Computed values

Q: What does r²SCAN give for Sc$_{3}$AsSe$_{3}$ (No. 214)?
A: The bulk elastic modulus is 61 GPa.